Simulation summary

r²SCAN predicts that SnPdFe2 (P3m1, #156) (remark: the magnetic order is undecided) has a maximum on-site magnetic moment of 3.08 Bohr magnetons, a saturation magnetic polarisation Js of 1.02 T, a magnitude of the spin polarization at the Fermi level of 38 % and an energy of the lowest non-ferromagnetic order relative to the ferromagnetic state of 1 meV per magnetic atom. r²SCAN gives the BiInAu4Cs4 (103) surface (I-4, #82) (remark: perhaps lowered by a distortion) a surface energy per unit area of 0.18 J m-2. r²SCAN gives MoZn2SrN4 (Pc, #7) a ΔEf of -0.57 eV per atom. r²SCAN predicts that Al3CuO6 (R-3, #148) (remark: the magnetic order is undecided) has a magnetization M of 0.20 Bohr magnetons per atom. r2SCAN+rVV10 predicts that Al2SiO5 (Pnnm, #58) has a computed VBM–CBM gap of 5.55 eV. Experimentally, it has a band gap of 9.2 eV (andalusite, 300 K, normal-incidence specular reflectance). the RPA on two polymorphs predicts that Zn3MgS4 (P-43m, #215) has a random phase approximation correction to the energy above the starting structure of 0.0 meV/atom and a RPA energy relative to the starting structure of 0.0 meV/atom. r2SCAN+rVV10 gives MnZnSe2 (Pmn21, #31) a maximum on-site magnetic moment of 4.23 Bohr magnetons, a saturation magnetic polarisation Js of 0.00 T and an energy of the lowest non-ferromagnetic order relative to the ferromagnetic state of -88 meV per magnetic atom. r²SCAN predicts that Ga5C (P-1, #2) has a mean atomic volume of 18.5 Å3/atom. r2SCAN+rVV10 gives the Mn2Nb (107) surface (I4/mmm, #139) a surface energy per unit area of 2.44 J m-2. the RPA on formation and cohesion (on r2SCAN's orbitals) predicts that NaSb2Si2O6N (R32, #155) has an ACFDT-RPA formation energy of -1.93 eV per atom and a cohesive energy in the random-phase approximation of 4.84 eV per atom. r²SCAN gives AlFe2Y2 (Immm, #71) a ΔEf of -0.10 eV per atom. r²SCAN predicts that In2ScN3 (P3m1, #156) has a density of 5.85 g/cc, an energy relative to competing phases of 76 meV/atom, a cohesive energy (E_coh) of 4.58 eV per atom and a N(EF) of 0.05 per eV per atom. r2SCAN+U gives PdCuO2 (I4122, #98) a computed VBM–CBM gap of 1.21 eV. r2SCAN+rVV10 predicts that Cu5TeS4 (R-3m, #166) has a mean atomic volume of 17.9 Å3/atom. r2SCANh gives YB3H12 (Fm-3c, #226) a ΔE for H2 release of 0.40 eV per molecule and a mass of H2 liberated in step 1 per unit mass of starting material of 8.50 %. r2SCAN+rVV10 predicts that GeSbAsSe5 (Pnma, #62) has a ΔEf of -0.23 eV per atom. r²SCAN predicts that FeRbTe2 (I-4m2, #119) has a mean atomic volume of 33.9 Å3/atom. r2SCAN+U gives NiFeHfO5 (P21/c) a computed minimum direct energy gap of 0.56 eV. r²SCAN gives CrIrSi2 (Pnma) a magnetization M of 0.80 Bohr magnetons per atom. HSE06 gives Mn2SrP2 (P-3m1, #164) a computed minimum direct energy gap of 2.15 eV. r2SCAN+U predicts that CoMgO3 (Fddd, #70) has a density of 4.35 g/cc and an energy relative to competing phases of 107 meV/atom. r2SCAN+rVV10 gives Co2NiCu3As3 (P21/m) a density of 8.64 g/cc, an energy relative to competing phases of 71 meV/atom, a cohesive energy (E_coh) of 4.16 eV per atom and a N(EF) of 0.38 per eV per atom. PBEsol+DMFT at 600 K gives Ba2RuTaO6 (Fm-3m) (double counting: following, bands: pbesol, kelvin: 600) a share of a single magnetic ion species in the poorer gap edge's states by dynamical mean field theory (DMFT) of 76 %. r²SCAN predicts that FeNb2 (I41/amd, #141) has a density of 8.26 g/cc, an energy relative to competing phases of 179 meV/atom, a cohesive energy (E_coh) of 5.68 eV per atom and a N(EF) of 0.98 per eV per atom.